Relaxed structures from a DFT study of these cases:
- tricarbonyl(trimethylenemethane)ruthenium adsorbed on a full inhibitor layer of butylphosphonic acid (bound by BuPO3H2 + OH* → PC4H10O3* + H2O; 4.7 per nm²) on amorphous Ta2O5 with 4.7 OH per nm²
- the reaction [C4H10O3P]* + Ru(tmm)(CO)3 → [C4H10O3P]Ru(tmm)(CO)2* + CO (Ru(tmm)(CO)3 = tricarbonyl(trimethylenemethane)ruthenium) at a full inhibitor layer of butylphosphonic acid (bound by BuPO3H2 + OH* → PC4H10O3* + H2O; 4.7 per nm²) on amorphous Ta2O5 with 4.7 OH per nm²
- the reaction Ru(tmm)(CO)3 → Ru(tmm)(CO)2* + CO (Ru(tmm)(CO)3 = tricarbonyl(trimethylenemethane)ruthenium) at a full inhibitor layer of butylphosphonic acid (bound by BuPO3H2 + OH* → PC4H10O3* + H2O; 4.7 per nm²) on amorphous Ta2O5 with 4.7 OH per nm²
- tricarbonyl(trimethylenemethane)ruthenium adsorbed on a full inhibitor layer of butylphosphonic acid (bound by BuPO3H2 + OH* → PC4H10O3* + H2O; 4.7 per nm²), less one molecule per cell, on amorphous Ta2O5 with 4.7 OH per nm²
- the reaction [C4H10O3P]* + Ru(tmm)(CO)3 → [C4H10O3P]Ru(tmm)(CO)2* + CO (Ru(tmm)(CO)3 = tricarbonyl(trimethylenemethane)ruthenium) at a full inhibitor layer of butylphosphonic acid (bound by BuPO3H2 + OH* → PC4H10O3* + H2O; 4.7 per nm²), less one molecule per cell, on amorphous Ta2O5 with 4.7 OH per nm²
- the reaction O-H* + Ru(tmm)(CO)3 → O-Ru(CO)3(tmm·H)* (Ru(tmm)(CO)3 = tricarbonyl(trimethylenemethane)ruthenium) at a full inhibitor layer of butylphosphonic acid (bound by BuPO3H2 + OH* → PC4H10O3* + H2O; 4.7 per nm²), less one molecule per cell, on amorphous Ta2O5 with 4.7 OH per nm²
- the reaction Ru(tmm)(CO)3 → Ru(tmm)(CO)2* + CO (Ru(tmm)(CO)3 = tricarbonyl(trimethylenemethane)ruthenium) at a full inhibitor layer of butylphosphonic acid (bound by BuPO3H2 + OH* → PC4H10O3* + H2O; 4.7 per nm²), less one molecule per cell, on amorphous Ta2O5 with 4.7 OH per nm²

They can include metastable forms and reference structures, such as a clean host or a free molecule. Learned potentials proposed many of the starting structures, and made any amorphous part.

A slab (C26H63O78P5RuTa24), relaxed in r2SCAN+rVV10 with the first 49 atoms held:
197
Lattice="11.1278 0 0 -0.443 11.4116 0 0 0 35" pbc="T T F"
H 3.724 9.519 6
H 2.882 7.387 6.176
O 2.842 9.295 6.318
O 2.924 6.495 6.567
H 0.595 9.244 6.573
H 1.854 0.684 7.546
O 0.745 9.534 7.479
H 6.773 5.905 7.679
O 9.882 7.999 7.74
O 7.698 6.181 7.752
O 4.599 10.291 7.785
O 2.536 0.328 8.125
O 4.84 5.154 8.054
Ta 2.679 9.712 8.248
Ta 3.183 6.081 8.387
O 7.596 0.341 8.471
O 9.711 10.951 8.577
H 5.228 4.593 8.747
O 1.61 5.16 8.701
O 10.525 2.332 8.774
O 10.202 5.142 8.752
Ta 9.133 6.652 8.841
O 3.209 7.957 8.753
Ta 5.841 0.005 9.033
O 1.934 2.64 8.963
Ta 10.502 9.309 9.037
O 4.866 1.625 9.154
Ta 9.224 1.087 9.33
Ta 0.371 3.85 9.551
O 7.918 2.576 9.663
O 1.227 9.525 9.707
Ta 3.028 1.444 9.814
O 8.508 8.423 9.819
O 3.427 10.754 9.916
O -0.254 7.551 10.129
O 3.652 5.793 10.381
O 8.093 5.995 10.474
O 5.946 4.169 10.618
O 5.814 10.594 10.649
Ta 7.89 4.029 10.814
O 9.86 3.814 10.904
O 9.649 0.663 11.041
O 5.704 8.032 10.97
O 10.435 9.963 11.014
O 1.763 1.004 11.234
O 3.557 2.826 11.165
O 1.224 3.877 11.188
Ta 7.494 7.897 11.373
O 2.809 8.551 11.393
Ta 0.804 8.451 11.53
Ta 4.306 4.601 11.573
Ta 4.326 9.569 11.595
Ta -0.251 11.352 12.295
O 1.323 6.808 12.41
O 7.546 9.436 12.538
O 11.028 1.977 12.573
O 8.052 3.716 12.627
O 10.086 7.987 12.555
O 3.668 11.052 12.609
Ta 1.993 2.605 12.695
O 0.961 9.904 12.768
Ta 10.091 3.56 12.982
O 2.894 4.648 12.974
O 5.442 5.3 12.959
O 7.77 6.794 12.966
O 10.493 5.392 13.266
O 4.846 8.849 13.297
O 1.645 0.809 13.709
O 3.572 2.254 13.667
O 9.715 10.916 13.691
O 0.872 3.71 13.879
Ta 1.469 5.717 13.928
Ta 9.725 7.097 14.124
Ta 8.073 10.053 14.219
Ta 3.493 0.365 14.273
Ta 6.642 5.824 14.302
H 8.727 1.381 14.546
O 8.139 0.602 14.633
O 9.302 3.022 14.646
O 2.964 6.961 14.563
O 5.323 0.776 14.811
O 0.265 7.118 14.857
Ta 4.122 8.312 14.965
O 3.16 9.936 15.046
O 8.525 5.679 15.056
O 5.829 7.214 15.127
O 8.862 8.585 15.057
O 6.566 10.08 15.412
O 6.559 4.47 15.615
O 1.51 5.145 15.903
Ta 6.648 0.514 16.073
O 3.072 0.946 16.226
Ta 8.425 3.828 16.188
O 7.169 2.299 16.301
O 10.233 4.688 16.595
H 5.691 4.824 16.944
P 0.493 5.12 17.049
O 4.363 8.239 16.976
H 7.476 7.251 17.157
O 5.18 0.116 17.391
O 9.388 2.43 17.393
O 8.071 0.208 17.628
P 3.689 0.529 17.559
H 0.966 7.246 17.631
H 9.792 8.659 17.647
H 0.986 2.98 17.708
O 0.291 6.502 17.716
O 1.968 8.425 17.748
H 2.144 9.934 17.846
O 5.474 5.135 17.873
O 7.874 4.551 18.008
H 4.075 5.866 18.135
P 3.348 7.915 18.095
C 1.119 3.94 18.22
C 7.37 7.159 18.243
O 2.393 10.845 18.235
P 8.805 1.358 18.329
H 2.19 4.132 18.286
O 3.222 6.359 18.258
H 4.327 2.63 18.446
P 6.83 5.511 18.648
H 6.622 7.893 18.553
H 9.378 6.542 18.738
C 9.401 8.672 18.67
H 8.677 9.491 18.723
C 3.682 1.811 18.785
H 2.664 2.192 18.847
H 9.958 11.144 18.936
H 11.036 1.36 19.003
C 8.699 7.362 18.972
H 7.748 3.01 19.215
C 10.185 0.738 19.291
O 7.774 2.041 19.317
H 4.413 9.556 19.445
H 0.086 9.663 19.396
C 0.494 3.92 19.617
H 10.528 3.968 19.553
C 3.98 8.57 19.634
C 10.527 8.865 19.678
H -0.007 7.955 19.761
H 4.797 7.91 19.948
H 8.51 7.308 20.044
H 5.118 0.861 20.108
H 0.722 2.945 20.06
O 6.639 5.275 20.103
C 4.109 1.282 20.157
H 0.567 5.954 20.349
H 3.433 0.47 20.442
H 2.094 5.102 20.438
H 2.065 9.225 20.372
C 1.014 4.984 20.582
C 2.909 8.629 20.727
H 10.123 9.084 20.67
C 9.996 0.768 20.811
H 2.519 7.62 20.911
H 4.83 3.119 20.992
H 9.249 0.024 21.105
H 9.591 1.74 21.11
H 3.096 2.904 21.131
C 4.055 2.377 21.212
H 0.905 1.287 21.278
O 6.753 9.314 21.345
H 0.156 10.976 21.279
C 0.17 0.527 21.57
C 6.697 8.176 21.554
H 3.79 10.237 21.85
H 4.277 5.011 21.886
C 0.724 4.6 22.027
C 3.422 9.223 22.034
Ru 6.785 6.38 22.084
H 10.785 4.416 22.178
H 1.262 3.687 22.302
C 8.618 6.589 22.38
H 4.286 8.653 22.384
C 4.212 1.827 22.622
H 6.292 3.631 22.561
C 4.639 5.782 22.555
H 5.165 1.304 22.738
H 1.019 5.387 22.721
O 9.704 6.81 22.706
H 3.414 1.113 22.845
H 3.958 6.599 22.76
H 1.465 9.801 22.772
C 11.087 0.575 23.077
C 2.34 9.238 23.104
C 6.574 4.448 23.213
H 2.001 8.225 23.336
H 10.657 1.533 23.379
H 4.173 2.621 23.369
H 9.96 11.198 23.4
C 5.623 5.459 23.531
H 0.897 0.446 23.619
H 7.382 4.256 23.907
H 2.698 9.691 24.031
C 6.223 6.626 24.144
H 5.589 7.484 24.341
H 7.03 6.478 24.852
